First-principles data

formula & symmetry & case & functional & remark & directionally averaged tensile surface stress [N/m] \\
\hline
Cr3Si-type Mo$_{3}$Sn(1 0 0) surface & - & half a plane of Mo termination above Mo$_{2}$Sn & r2SCAN & - & 3.1 \\
monoclinic IrTe$_{2}$ (iridium ditelluride) & C2/m & (2 0 $\bar{1}$) surface plane, Te termination above Te and Ir & r2SCAN & - & 0.9 \\
monoclinic titanium niobium carbide (TiNb$_{5}$C$_{5}$) & C2/m & (0 1 0) surface plane, TiNb$_{5}$C$_{5}$ termination above TiNb$_{5}$C$_{5}$ & r2SCAN & - & 2.5 \\
stannite-type CCdTS(1 0 2) surface & - & 2 S termination above Cu$_{2}$CdSn & r2SCAN & - & 0.3 \\
orthorhombic ruthenium silicide (Ru$_{5}$Si$_{3}$) & Pbam & (0 1 0) surface plane, half a plane of RuSi termination above Ru & r2SCAN & - & 3.8 \\
ZrRu3C & Pm-3m & (111) surface, ending in half a plane of C over ZrRu3 & r2SCAN & - & 1.7 \\
rhombohedral YAgTeS(0001) surface & R$\bar{3}$m & S termination above Y & r²SCAN+rVV10 & - & 3.2 \\
triclinic lanthanum tungsten oxide (La$_{2}$W$_{2}$O$_{9}$) & P$\bar{1}$ & (1 0 0) surface plane, O termination above La & r2SCAN & - & 1.2 \\
AlB2-type gadolinium diboride(0001) surface & - & half a plane of Gd termination above 2 B & r2SCAN & - & 3.8 \\
Ba2BiCu2S5 & C2/m & (010) surface, ending in Ba2BiCu2S5 over Ba2BiCu2S5 & r2SCAN & - & 0.6 \\
La3Pd4Ge4 & Immm & (114) surface, ending in Ge over Ge and LaPd & r2SCAN & - & 0.6 \\
rock-salt lead(II) telluride(1 1 1) surface & - & half a plane of Te termination above Pb & r²SCAN+rVV10 & - & 0.3 \\
Bi2O2Se & C2/c & (110) surface, ending in Se over Bi & r²SCAN+rVV10 & - & -0.8 \\
ZrNb3C4 & R-3m & (01-12) surface, ending in half a plane of ZrNb over 2 C & r2SCAN & - & 0.5 \\
monoclinic neodymium phosphide (NdP$_{5}$) & P2$_{1}$/m & (1 0 0) surface plane, Nd termination above 3 P & r2SCAN & 4f levels left out & -1.5 \\
orthorhombic niobium chromium boride (Nb$_{3}$CrB$_{7}$) & Cmcm & (1 0 0) surface plane, Nb$_{3}$CrB$_{7}$ termination above Nb$_{3}$CrB$_{7}$ & r2SCAN & - & 2.5 \\